PBEsol predicts that Pt₂Ni₅ (R-3m, no. 166) (spins alternating (11-20) planes) (remark: doubtful) has a density of states within about 0.4 eV of the Fermi level of 1.961 states/eV per atom.